Simulation summary

## trigonal In3Ga3S3Te2Se [P31m]
rev-vdW-DF2 results
remark: doubtful: it includes the strain energy of another functional's geometry
enthalpy of formation: -0.4 eV per atom